When H2 adsorbed on methylated amorphous SiO2 (a model of SiOCH), with 2.8 Si-CH3 and 1.4 OH per nm², carrying the product of O-H* + MoF6 → O-MoF5* + HF (1.45 nm² cell, gas at 10 Pa) is calculated with transition-state theory on r2SCAN+rVV10 (remark: not checked against measurements; one patch of a glass that a learned potential made; the slab may have a lower form), the log10 of the equilibrium fractional coverage by the intact molecule, ignoring reactions (250 °C) is -7.2.